Task: estimate the PBE result for rock-salt InTe (remark: doubtful: it includes the strain energy of another functional's geometry).
Answer: ΔHf -0.28 eV per atom
As measured, InTe (I4/mcm) has a formation enthalpy of -17.2 kcal/mol (298 K).

Task: estimate the PET-OMat-S (machine-learned potential) result for Pt2GeSi (Pm).
Answer: ΔHf -0.56 eV per atom